[RPBE//rev-vdW-DF2] reaction CHCHCCH(O)CH2CH2CC* + O* → CCHCCH(O)CH2CH2CC* + OH* on the Ir(100) surface: E_a relative to separately adsorbed reactants = 0.89 eV
[r²SCAN-D4//ωB97X-D3(BJ)] Nb(CH3)3Cl2···OH pre-reaction complex for gas-phase abstraction leading to Nb(CH2)(CH3)2Cl2 + H2O, multiplicity = 2 (remark: not checked against measurements): enthalpy change from the free reactants at 298 K = -72.2 kJ mol⁻¹